Calculations on a sheet of GeC (two layers, parallel, C over C) with rev-vdW-DF2 yield a lattice constant a of 3.230 Å, a mean distance to the nearest neighbour of 1.865 Å, a height between the outermost atoms of 4.164 Å and a spacing of the two layers' centres of 4.156 Å.